Computed values

- TiV₃O₆ [R3, rhombohedral], ε_biax = +0.5% in the (0001) plane: HSEsol calculated band gap 0.00 eV
- Pt3IrGe2Si2 [Pm], -1.5% biaxial strain in the (010) plane: DFT-LDA density of states within about 0.2 eV of the Fermi level 0.240 states/eV per atom
- InAl2N3 [Cc]: PBE0@PBE calculated smallest direct gap 3.878 eV
- RuCr₂MoN₄ [Pmm2, orthorhombic], using the NbCr₂MoN₄ cell parameters: PW91 calculated band gap 0.00 eV
- KFeHf2O6 [Amm2]: GGA-PBEsol (remark: doubtful) hole mass (harmonic mean over directions) 1.977 m_e
- HfTiN [Cmmm, orthorhombic], ε_biax = -3% in the (010) plane: GGA-PBE longest distance from N to its first shell of neighbours 2.226 Å, strain normal to the (010) plane 1.778 %
- Sr₂RuSnO₆ [P4/mmm, tetragonal]: LAK net magnetic moment 0.20 μB/atom
- NbTiN₂ [P4/mmm, tetragonal], (100) plane strained biaxially by +2%, remaining dimensions unchanged: rev-vdW-DF2 density of states within about 0.2 eV of the Fermi level 0.489 states/eV per atom, mean Fermi velocity 7.417 10⁵ m/s, energy relative to the unstrained cell 17.06 meV/atom, mean in-plane stress, positive in tension 12.93 GPa
- PtPdSi [F4̄3m, cubic]: GGA-PBEsol formation energy -0.66 eV/atom
- PbRuSe4 [Cmmm]: HSE largest spin moment on one atom 1.374 μB
- CdSiS2 [P-6m2]: DFT-LDA volume 20.8 Å³/atom
- TaMo [Cmmm]: r²SCAN volume 16.7 Å³/atom
- Hf₃Si₃N₈ [P6̄, hexagonal]: GGA-PBEsol shear modulus (Hill average) 39.60 GPa, Young's modulus (Hill average) 109.7 GPa, elastic constant C11 213.2 GPa, elastic constant C12 154.1 GPa, elastic constant C13 95.72 GPa
- LaBiAl₂O₆ [R32, rhombohedral]: PBE+D3(BJ) calculated band gap 2.67 eV
- LaGdO2S [P3m1], +1.5% uniaxial strain along [11-20]: GGA-PBE mean transverse strain -0.458 %
- Pt2STe, sheet, -1% uniaxial strain along a shortest lattice vector: r²SCAN (remark: doubtful) work function 4.70 eV
- SrMnSbF [P4/nmm, tetragonal], ε_biax = -0.75% in the (001) plane: PET-OMat-S (machine-learned potential) (remark: doubtful: it relaxed to a cell whose proportions differ from the given one's by over 8%) volume 24.1 Å³/atom
- ordered Sr₀.₅Ca₀.₅O [P4/mmm, tetragonal]: GW (G0W0 from PBE) calculated band gap 5.35 eV
- ordered Sn₀.₄Ge₀.₆Te [Cm, monoclinic], (001) plane strained biaxially by +2.4%, remaining dimensions unchanged: r²SCANh calculated band gap 0.89 eV
- Ti₇NiSi₈ [Pm, monoclinic], ε_biax = -1.5% in the (001) plane: GGA-PBEsol longest distance from Ni to its first shell of neighbours 2.471 Å, strain normal to the (001) plane 1.282 %
- Pb2SnTiO6 [Pmm2]: GGA-PBE density 8.130 g/cm³, mean distance to the nearest neighbour 2.063 Å, lattice constant a 4.030 Å, lattice constant b 7.990 Å, lattice constant c 4.294 Å, mean distance from the Sn site to its 6 nearest neighbours 2.093 Å
- TiVGe₂ [Pmmm, orthorhombic]: GGA-PBE density of states within about 0.2 eV of the Fermi level 0.748 states/eV per atom
- Sc₂InN₃ [Immm, orthorhombic], -2% [010] uniaxial strain: GGA-PBE energy relative to the unstrained cell 3.998 meV/atom, uniaxial stress, positive in tension -5.353 GPa
- ordered Sn₀.₅Si₀.₅S₂ [P2/m, monoclinic]: PET-OMAD-S+D3(BJ) (machine-learned potential) lowest optical phonon at the zone centre (negative if imaginary) 116.5 cm⁻¹
- Pd₂ScHg [Fm3̄m, cubic]: r²SCAN (remark: doubtful) mean Fermi velocity 6.418 10⁵ m/s
- Mo₂Se₂TeS, sheet, both in-plane lattice constants changed by +3%: RPBE work function 5.01 eV
- Cd₅HgS₅Se [P3m1, trigonal]: Stillinger-Weber (force field) lowest optical phonon at the zone centre (negative if imaginary) 37.26 cm⁻¹
- Pd₂AuAg [Fm3̄m, cubic]: r²SCAN (remark: doubtful) density of states within about 0.2 eV of the Fermi level 0.430 states/eV per atom, mean Fermi velocity 3.389 10⁵ m/s
- CdZnW₂O₈ [P2, monoclinic], under 5 GPa pressure: GGA-PBEsol lattice constant a 4.787 Å, lattice constant b 5.756 Å, lattice constant c 4.968 Å, density 8.171 g/cm³, mean distance to the nearest neighbour 1.886 Å, shortest distance from Zn to its first shell of neighbours 2.032 Å
- HfMn₃Fe₃SiGe₅ [P2, monoclinic]: r²SCAN net magnetic moment 0.98 μB/atom
- CeNO₄ [Cmcm, orthorhombic], +3% strain along the [100] axis, no transverse cell relaxation: GGA-PBE net magnetic moment 0.17 μB/atom
- Cd₃S₂Se [P3m1, trigonal]: MACE-MPA-0 (machine-learned potential) formation energy -0.63 eV/atom